Calculated properties

NiPtCl6 (P-31c)
functional: r2SCAN+U+rVV10
splitting between the top valence band and the next same-spin band: 0.00 eV

BiIn2AlS6 (C2/c)
functional: r2SCAN+rVV10
electron effective mass m*: 0.53 mₑ

Y7Zn (P4/mmm)
functional: r²SCAN
closest Y–Zn contact distance: 3.09 Å
distance between nearest yttrium atoms: 3.51 Å

BaIn2Sn (P21/m), 119Sn Mössbauer spectrum
functional: r²SCAN
tin isomer shift referenced to SnO2 or CaSnO3: 2.06 mm/s
Mössbauer quadrupole splitting of tin: -0.38 mm/s
EFG tensor eigenvalue Vzz for Sn: 4.62 ×10²¹ V/m²
electric field gradient asymmetry η at the tin nucleus: 0.10